Calculated properties

Within LDA, a neutral Te vacancy defect in a sheet of SnTeS4 (relative to the pure elements, supercell of 36 atoms) (remark: doubtful: it includes the strain energy of another functional's geometry) is found to have an E_f of 3.9 eV.

A neutral Fe-on-Rh antisite defect in RhIrFeV [No. 119] (relative to the pure elements, supercell of 32 atoms) was studied in r²SCAN (remark: doubtful), where its E_f equals 0.9 eV.

Within PBEsol+D3(BJ), a neutral Se-on-S antisite defect (site 2 of 2) in In3Se2S [No. 156] (relative to the pure elements, supercell of 36 atoms) (remark: doubtful: it includes the strain energy of another functional's geometry) is found to have an E_f of 0.3 eV.

Neutral C at an interstitial site in Pt2MnZr [No. 123] (relative to the pure elements, supercell of 32 atoms) was studied in PBEsol, where its E_f equals 1.4 eV.

Within LDA, a neutral Se vacancy defect in a sheet of Sb2SSeTe (relative to the pure elements, supercell of 20 atoms) (remark: doubtful: it includes the strain energy of another functional's geometry) is found to have an E_f of 1.5 eV.

Neutral H at an interstitial site in Mo2SrSi2C [No. 123] (relative to the pure elements, supercell of 24 atoms) was studied in N12 (remark: doubtful: it includes the strain energy of another functional's geometry), where its E_f equals 0.3 eV.

Within PBEsol, a neutral Y-on-W antisite defect in WYN3 [No. 161] (relative to the pure elements, supercell of 40 atoms) (remark: doubtful) is found to have an E_f of 3.6 eV.

Within PBEsol, a neutral S vacancy defect (site 2 of 3) in a sheet of Sn2V2S3Se5 (relative to the pure elements, supercell of 36 atoms) is found to have an E_f of 1.8 eV.

Within PBEsol, a neutral Cd vacancy defect in SnCd2O4 [No. 12] (relative to the pure elements, supercell of 28 atoms) is found to have an E_f of 4.9 eV.

A neutral Sc vacancy defect (site 4 of 4) in AlIn2Sc5N8 [No. 21] (relative to the pure elements, supercell of 48 atoms) was studied in r²SCAN, where its E_f equals 9.7 eV.

Within BEEF-vdW, neutral H at an interstitial site in ordered ZnS0.5Te0.5 [No. 8] (relative to the pure elements, supercell of 36 atoms) (remark: doubtful: it includes the strain energy of another functional's geometry) is found to have an E_f of 1.9 eV.

A neutral Ru-on-Si antisite defect in Ru3GeSi2 [No. 123] (relative to the pure elements, supercell of 24 atoms) was studied in OFR2 (remark: doubtful: it includes the strain energy of another functional's geometry), where its E_f equals 2.7 eV.

A neutral F interstitial in FrPbCO3F [P-6m2] (28-atom cell, from the pure elements) was studied in HSE06 (remark: doubtful: it includes the strain energy of another functional's geometry), where its E_f equals 0.1 eV.

A neutral Ga vacancy defect in GaNi4Zr [No. 216] (relative to the pure elements, supercell of 24 atoms) was studied in r²SCAN, where its E_f equals 1.8 eV.

A neutral vanadium vacancy defect in GaRhV6 [No. 200] (relative to the pure elements, supercell of 32 atoms) was studied in r²SCAN, where its E_f equals 2.6 eV.

Within PBEsol, a neutral Y vacancy defect (14-fold site) in In4ScY3 [No. 123] (relative to the pure elements, supercell of 32 atoms) is found to have an E_f of 1.6 eV.

Within revTPSS, a neutral Se-on-Te antisite defect (site 1 of 2) in ordered GeSe0.25Te0.75 [No. 6] (relative to the pure elements, supercell of 32 atoms) (remark: doubtful: it includes the strain energy of another functional's geometry) is found to have an E_f of -0.2 eV.

Within MS-B86bl, a neutral vanadium vacancy defect (next to 6 O) in V3MgO4F4 [No. 6] (relative to the pure elements, supercell of 24 atoms) (remark: doubtful: it includes the strain energy of another functional's geometry) is found to have an E_f of 4.0 eV.

Within PBEsol, a neutral Ga vacancy in BaGa [P63/mmc] (24-atom cell, Ba-rich) (remark: doubtful) is found to have an E_f of 0.1 eV.

Within r2SCAN+SOC, the neutral Si self-interstitial in Ge2Si5C5 [No. 156] (relative to the pure elements, supercell of 48 atoms) (remark: doubtful: it includes the strain energy of another functional's geometry) is found to have an E_f of 2.1 eV.

A neutral Ru vacancy defect (next to 4 Al, 2 Nb and 2 Ti) in Al3Ru6NbTi2 [No. 12] (relative to the pure elements, supercell of 24 atoms) was studied in r²SCAN, where its E_f equals 2.6 eV.

Within PBEsol, a neutral Hf vacancy defect (next to 5 Ge, 5 Hf and 5 Ti) in ordered Hf2.5Ti2.5Ge3 [No. 38] (relative to the pure elements, supercell of 32 atoms) is found to have an E_f of 3.3 eV.

A neutral Si vacancy in Mg2TiSiN4 [Pmn21] (32-atom cell, from the pure elements) was studied in HSE06 (remark: doubtful: it includes the strain energy of another functional's geometry), where its E_f equals 12.1 eV.

The neutral In self-interstitial in InScRb2Br6 [No. 148] (relative to the pure elements, supercell of 30 atoms) was studied in r2SCAN+rVV10, where its E_f equals 1.8 eV.